Calculated properties

DFT (r2SCAN) predicts that orthorhombic Ca$_{8}$Pd$_{3}$Ag$_{2}$ [Cmmm] has an average volume per atom of 28.3 Å^3/atom.

r2SCAN+rVV10 gives orthorhombic Sb(SH)S [Pnma] an average volume per atom of 20.2 Å^3/atom.

r2SCAN+U predicts that cubic Ra$_{2}$CrUO$_{6}$ [Fm$\bar{3}$m] has an average volume per atom of 14.9 Å^3/atom.

r2SCAN+rVV10 predicts that C11H12ClN3O [P-1] has an average volume per atom of 9.2 Å^3/atom.

r2SCAN+rVV10 gives C20H20N2O8Zn [P-1] an average volume per atom of 8.7 Å^3/atom.

r2SCAN+U gives tetragonal CrZrNbO$_{6}$ [P4$_{2}$nm] an average volume per atom of 11.5 Å^3/atom.

DFT (r2SCAN) predicts that tetragonal Sc$_{2}$Ru$_{5}$AlSi$_{2}$ [P4/mbm] has an average volume per atom of 14.8 Å^3/atom.

DFT (r2SCAN) predicts that Y2V2Fe15 [R-3m] has an average volume per atom of 13.9 Å^3/atom.

DFT (r2SCAN) gives monoclinic Sr$_{3}$Rh$_{4}$Cu$_{2}$ [C2/m] an average volume per atom of 21.6 Å^3/atom.

r2SCAN+rVV10 predicts that CsAgPuTe3 [Cmcm] has an average volume per atom of 35.6 Å^3/atom.

r2SCAN+rVV10 predicts that C9H13NO2S [P21] has an average volume per atom of 8.9 Å^3/atom.

DFT (r2SCAN) gives monoclinic FePd$_{6}$Pt$_{3}$ [P2$_{1}$/m] an average volume per atom of 14.8 Å^3/atom.